ScCuZnAl [No. 216] by r2SCAN -> bulk modulus 107 GPa
Ca3BiTe [No. 64] by r2SCAN+rVV10 -> bulk modulus 36 GPa
MgPdPtIn [No. 216] by r2SCAN -> bulk modulus 137 GPa
RbGa2P5O16 [No. 7] by r2SCAN -> bulk modulus 55 GPa
NH4LiPO3F [P21/c] by r2SCAN+rVV10 -> bulk modulus 47 GPa
FeIr2 [No. 12] by r2SCAN -> bulk modulus 281 GPa
Sr2In2Bi2Sb [No. 12] by r2SCAN+rVV10 -> bulk modulus 33 GPa
FeSn3Te [No. 221] by r2SCAN+rVV10 -> bulk modulus 79 GPa
WCoIr2 [Cmcm] by r2SCAN -> bulk modulus 318 GPa
Mg4Pt7Ge6 [No. 229] by r2SCAN -> bulk modulus 145 GPa
Hf3SiN [Cmcm] by r2SCAN -> bulk modulus 186 GPa
YTa2Ru2 [No. 139] by r2SCAN -> bulk modulus 166 GPa
Y3NiIn3Sn2 [P-62m] by r2SCAN -> bulk modulus 71 GPa
Mo3NiPtN [P213] by r2SCAN -> bulk modulus 305 GPa
ThPt2 [I4/mmm] by r2SCAN -> bulk modulus 159 GPa
Sc2IrZn [No. 225] by r2SCAN -> bulk modulus 128 GPa
Ti4WBi2 [No. 140] by r2SCAN -> bulk modulus 77 GPa
Ba3Cr2O6 [R-3c] by r2SCAN+U -> bulk modulus 114 GPa
MgSiSe3 [No. 14] by r2SCAN+rVV10 -> bulk modulus 25 GPa
Mg6Ga5Al [No. 71] by r2SCAN -> bulk modulus 56 GPa
NdNi4Cd [No. 216] by r2SCAN -> bulk modulus 136 GPa
Ba3MgGe2 [No. 72] by r2SCAN -> bulk modulus 26 GPa
NaLa(SO4)2 [P-1] by r2SCAN -> bulk modulus 68 GPa
BaCuCoF6 [No. 5] by r2SCAN+U -> bulk modulus 62 GPa
La6Pd13Zn4 [No. 229] by r2SCAN -> bulk modulus 106 GPa
CaMg2Pd [No. 63] by r2SCAN -> bulk modulus 46 GPa
Ti4C3N [No. 166] by r2SCAN -> bulk modulus 271 GPa
Mg2Pd3Sb2 [No. 160] by r2SCAN -> bulk modulus 98 GPa
CdC12N2H10Br2 [No. 2] by r2SCAN+rVV10 -> bulk modulus 22 GPa
TiNbCr [Imma] by r2SCAN -> bulk modulus 118 GPa
CaLa2Au6 [P6/mmm] by r2SCAN -> bulk modulus 77 GPa
hcp Rh [P63/mmc] by r2SCAN -> bulk modulus 281 GPa [expt.: Rh (Fm-3m): bulk modulus 270.4 GPa (300 K)]